Simulation summary

DFT (PBEsol) predicts that the band of the antisymmetric C-H stretch of CH3 bonded to Ge (2 modes per cell) at the reacting site after the step SiH3CH3(g) → SiH3* + CH3* (at neighbouring atoms of two dimers in one row (bare Ge and bare Ge)) on otherwise H-covered Si(001)-2×1 (2.4 nm² cell) (remark: not checked against measurements; the product may have lower forms; rough, from few k-points) has an IIR per cell (in-plane, x + y) of 2.9 km/mol. rev-vdW-DF2 predicts that the band of the torsion of OH bonded to Si (one mode per cell) at the reacting site before the step O-HfCl3* + NH3 → O-HfCl2(NH2)* + HCl (earlier: HfCl4 binds at O-H and loses Cl as HCl) on α-cristobalite SiO2(101) with 4.9 single silanols per nm² (1.6 nm² cell) (remark: not checked against measurements) has an integrated IR absorption intensity per cell, polarised along the surface normal of 2.9 km/mol.